First-principles data

the gas-phase reaction BiH2Ph → BiH2 + Ph was studied in a collision-limit estimate on CCSD(T)//PBE0-D3(BJ) (remark: not checked against measurements), where its log10 of an upper bound on the high-pressure rate constant in s⁻¹ (200 °C) equals -9.2, its log10 of an upper bound on the high-pressure rate constant in s⁻¹ (300 °C) equals -4.5 and its log10 of an upper bound on the high-pressure rate constant in s⁻¹ (400 °C) equals -1.2.

The reaction O-Hf(C5H5)(NMe2)2* + H2O → O-Hf(C5H5)(NMe2)(OH)* + HNMe2 (co-reactant's ligand exchange; following O-H* + HfCp(NMe2)3 → O-Hf(C5H5)(NMe2)2* + HNMe2; the grafted Hf is bonded to two O and one OH of the surface) on hydroxylated m-HfO2(001), OH_br density = 7.6 nm⁻² (br = bridging) (periodic surface cell, 1.06 nm²) was studied in r2SCAN+rVV10, where its H-N distance at the transition state (a bond that the reaction forms) equals 2.05 Å, its Hf-O distance at the transition state (a bond that the reaction forms) equals 2.32 Å, its O-H distance at the transition state (a bond that the reaction breaks) equals 0.97 Å, its Hf-N distance at the transition state (a bond that the reaction breaks, shorter of two) equals 2.33 Å, its Hf-N distance at the transition state (a bond that the reaction breaks, longer of two) equals 2.81 Å and its lower bound on the transition state's imaginary frequency equals 112 cm-1.

Within RPBE, RuAl [Pm-3m] (in uniaxial strain normal to (100), lateral lattice held) (remark: the structure may change to another form before the highest stress; past the first instability in r2SCAN) is found to have a true tensile stress (at 42% tensile strain) of 33.5 GPa, a true tensile stress (at 45% tensile strain) of 34.1 GPa, a true tensile stress (at 48% tensile strain) of 34.5 GPa, a true tensile stress (at 51% tensile strain) of 34.8 GPa, a true tensile stress (at 54% tensile strain) of 34.9 GPa and a true tensile stress (at 57% tensile strain) of 34.7 GPa.

Within optB88-vdW//rev-vdW-DF2, CH3NH2(ads) → CH3(ads) + NH2(ads) on Ir(111) (remark: not checked against measurements) is found to have a reaction energy (each species adsorbed separately) of 0.24 eV.